Computed values

Ru(0001) surface step CH3CH2OH(a) → CH3CH2O(a) + H(a) (1.9 MeCp/nm² preadsorbed), cell cross-section 1.59 nm^2 by optB88-vdW//rev-vdW-DF2 (remark: the same calculation in rev-vdW-DF2 missed its lab check on clean surfaces' barriers; the clean surface's cell may differ in width) → energy of the transition state less that on the clean surface, both relative to the gas -0.14 eV
bare AlN (10-10) substrate, C atom (in C6H18N3Ti; bonded to 3 H and N; C-N 1.47 Å; one of 5 alike) of the adsorbed product of the step Ti(NMe2)4 → Ti(NMe2)3* + NMe2*, coverage = 1.08/nm2 by r2SCAN ΔSCF on r2SCAN+rVV10 geometries (remark: not checked against measurements; the product may have lower forms) → core-level C 1s binding-energy shift (relative to C bonded to 3 H and N in gaseous Ti(NMe2)4, a mean over 8 such atoms) 0.01 eV, initial-state part of the C 1s shift (relative to C bonded to 3 H and N in gaseous Ti(NMe2)4, a mean over 8 such atoms) 1.26 eV, final-state (screening) part of the C 1s shift (relative to C bonded to 3 H and N in gaseous Ti(NMe2)4, a mean over 8 such atoms) -1.25 eV